Computed values

formula & method & remark & result \\
\hline
lone Al adatom on an Si-doped Al(111) surface (1/4 of top-layer sites substituted) & r²SCAN+rVV10 & the added element's arrangement is assumed & nearest-neighbor Al distance at the saddle point of the minimum-barrier hop 2.57 Å; height above the topmost atom of the clean surface at the saddle point of the lowest-barrier hop 1.92 Å; absolute value of the Hirshfeld-projected spin moment on the adatom, easiest-hop TS 0.00 μB \\
a single F adatom on bare AlN(10-10) & r²SCAN+rVV10 & - & shortest interatomic distance to Al at the equilibrium adsorption site (lowest in energy) 1.66 Å; vertical adatom height in the most favourable adsorption site, referenced to the clean surface's outermost atom 1.73 Å; net Bader charge at the lowest-energy adsorption site -0.89 e; absolute Hirshfeld spin moment of the adatom at its most stable site 0.01 μB \\